Simulation summary

r²SCAN+rVV10 and r²SCAN run on tetragonal Ag2 Mg1 Sn1 Te4 in I-4, No. 82 finished: hole polaron mass = 0.39 m_e
DFT-r2SCAN run on Zr0.72Mo0.28 glass (remark: a learned potential made the glass) finished: Young's modulus = 61.855 GPa
HSE06 + SOC run on monoclinic ordered Bi2Te1.5Se1.5 in Cm, No. 8, hole transport finished: Seebeck coefficient at 900 K (doping 1e+18 per cm³) = -17 μV/K
DFT-r2SCAN run on o-phosphorus pentoxide, temperature: 600 K finished: lattice thermal conductivity within one 100 nm grain (a) = 3.6 W/(m K), lattice thermal conductivity within one 100 nm grain (b) = 2.5 W/(m K), lattice thermal conductivity within one 100 nm grain (c) = 1.7 W/(m K)